PdCuTe<sub>2</sub> in P-3m1, #164 was studied in DFT-PBEsol, where its shear modulus of elasticity equals 28 GPa and its elastic modulus equals 76 GPa.